Calculated properties

formula, symmetry, system, method, remark, result
SiC, "F-43m, cubic", "vanadium on the silicon sublattice at the C-core 30° Shockley partial dislocation, Burgers vector 1/6⟨112⟩, line along ⟨110⟩, glide plane (111), core structure: glide set, with its core atoms paired along the line, one defect per 12.3 Å of line", HSE06 on r2SCAN geometries, the same calculation in r2SCAN missed its lab check in Si, "segregation energy from the bulk (charge state +1) to the dislocation core (charge state 0), Fermi level at mid-gap, sign chosen so that positive means attraction 0.72 eV; defect–dislocation binding energy for q = +1, positive for attraction 0.40 eV; defect–dislocation binding energy for q = 0, positive for attraction 0.77 eV"
amorphous In-Ga-Zn oxide (In:Ga:Zn = 1:4:1), -, "Ga atom (bonded to 4 O at 1.83 to 1.87 Å), defect-free, quenched sample 4", r2SCAN, such values missed their lab check; a learned potential made the glass, nuclear quadrupole coupling constant C_Q of ⁷¹Ga -10.3 MHz; EFG asymmetry parameter η 0.44
C-on-Si substitution near the SiO2/4H-SiC interface in polar-face model 3, -, "1.6 Å into the 4H-SiC from interface 2, the C face, (000-1), of 4H-SiC against SiO2, at a site bonded to 4 C", r2SCAN, one site in one model; a metastable level in HSE06; includes a wider rearrangement of the stack; the same calculation in HSE06 missed its lab check, defect level (-1/-2) above EV of 4H-SiC 2.57 eV
thermal atomic layer deposition of MoSi2 on the Si-terminated (10-11) surface of hexagonal MoSi2 using MoF6 followed by SiH3CH3, -, "doses: 10 Pa for 2 s then 100 Pa for 10 s, with 5 s purges", a mean-field microkinetic model on optB88-vdW//rev-vdW-DF2 (worse than guessing on published processes), "this model missed its lab check; some by-products' volatility is assumed; saturation is unsure, as dense layers rebuild the surface; self-limited growth, off the film's composition, with solid C favoured", net Mo deposition per ALD cycle at 200 °C 1.7 atoms/nm²; net Si deposition per ALD cycle at 200 °C 0.60 atoms/nm²
reaction Ru(Me-amd)2(CO)2* + H* → Ru(Me-amd)(CO)2* + HMe-amd* on Al/Ru-terminated RuAl(110), -, "HMe-amd: N,N'-dimethylacetamidine, Me-amd: N,N'-dimethylacetamidinate", r2SCAN+rVV10//rev-vdW-DF2, this method puts whole depositions too far uphill; the slab's lower magnetic state isn't used, "energy change of the surface reaction, each species adsorbed on its own -0.21 eV"
one strontium atom on free-standing monolayer 1H-MoSe2 with one molybdenum vacancy, -, -, rev-vdW-DF2 on r2SCAN+rVV10 geometries, the same calculation in r2SCAN+rVV10 missed its lab check, "E_bind at the most favourable binding site, free-atom reference, positive when bound 4.45 eV; transition-state energy for penetration relative to the free atom -2.82 eV; energy relative to an adatom on the pristine sheet at its deepest site -3.45 eV; saddle-point energy for permeation through the sheet, relative to an adatom on the pristine sheet -1.82 eV"
(101)-oriented alpha-cristobalite SiO2 with 4.9 Q3 Si-OH surface sites per nm², -, "band of the O-H stretch of OH bonded to Si (one mode per cell) at the reacting site after the step O-Ru(C5H5)* + H2O → O-Ru(OH)* + CpH (earlier: RuCp2 binds at O-H and loses Cp as CpH), 1.6 nm² cell", PBEsol, not checked against measurements; the product may have lower forms, infrared intensity per cell for polarization perpendicular to the surface 16 km/mol
amorphous Al2O3 on amorphous InGaZn4O7, -, Zn atom (bonded to 4 O at 1.91 to 2.15 Å; 2.1 Å from the defect's centre; 0.1 Å into the amorphous Al2O3 from the interface) at an O vacancy (charge +2; 1.0 Å into the amorphous InGaZn4O7 from the interface) in a stack, PBEsol ΔSCF on HSE06 geometries, atoms' shifts narrowly missed their lab check; one small model of the interface; includes a wider rearrangement of the stack, ΔEB(Zn 2p) relative to the same atom in the defect-free system 0.93 eV; initial-state Zn 2p binding energy shift relative to the same atom in the defect-free structure 0.90 eV; final-state (screening) contribution to the Zn 2p binding energy shift relative to the same atom in the defect-free structure 0.03 eV
AlN(0001) with 3/4 ML of F (1 ML = one per top-layer Al atom), -, "Cl atom (bonded to Al of the surface) of reacted SiH2Cl2 (split into ClH2Si (on Al and F) and Cl (on Al)), coverage 1.00 per nm²", PBEsol ΔSCF on r2SCAN+rVV10 geometries, not checked against measurements; the slab has an unscreened polarization field; other products may be lower, Cl 2p3/2 binding energy minus that of Cl bonded to Si in gaseous SiH2Cl2 -2.11 eV
the gas-phase reaction Mo(N(CH3)2)4 + cyclo[NHSiH2NHSiH2] → Mo(NHSiH2NHSiH2N(CH3)2)(N(CH3)2)3, -, second reactant: a molecular model of a silazane ring of two Si; surface modeled: silicon nitride, ωB97X-D3(BJ), -, Hirshfeld atomic charge q(Mo) in the product 0.66 e; Hirshfeld partial charge on Si at the reaction center of the product 0.39 e
aqueous-phase hydrolysis of the Ge-O linkage by water in the Ge(OH)-OGeOH cluster representing GeO, -, "3 further explicit waters, in pure water, associative path", ωB97M-V/SMD//B3LYP-D4, this method missed its lab check, electronic energy of the reactant complex relative to the isolated reactants -27.7 kJ mol⁻¹; electronic energy of INT1 (adduct) relative to the isolated reactants -58.8 kJ mol⁻¹; electronic energy of TS2 (3 H transfers) relative to the separated reactants -22.5 kJ mol⁻¹; electronic energy ΔE of intermediate 2 (adduct) referenced to the free reactants -54.0 kJ mol⁻¹; electronic energy of the third transition state relative to the separated reactants (Ge-O forms and Ge-O breaks) -33.7 kJ/mol; E_elec(PC) rel. to isolated reactants -54.7 kJ mol⁻¹
monoclinic Ga2O3, -, "Ir at the Ga position, charge +1, spin 1/2, on the Ga site with 6 O at a mean 2.00 Å, about Cs symmetry, nucleus: Ga with 6 O at 1.92 to 2.10 Å, 3.1 Å from the atom with the most spin, mean of 2 alike", PBEsol on HSE06 geometries, -, nuclear quadrupole coupling constant (NQCC) of gallium-69 11.4 MHz; net unpaired spin inside the atomic Voronoi polyhedron 0.000 electrons